crystal, system, theory, remark, log10 of the frequency factor for desorption of the gaseous product in s⁻¹ at 250 °C, log10 of the desorption rate constant of the gaseous product in s⁻¹ at 250 °C
2×1 reconstruction of the Si0.5Ge0.5 (100) surface terminated with one hydrogen per dimerized atom, "reaction Si-H* + aniline → Si-NHPh* + H2, A = 1.22 nm², P = 10 Pa", transition-state theory on r2SCAN+rVV10, not checked against measurements; one random arrangement of the alloy, 12.6, 13.0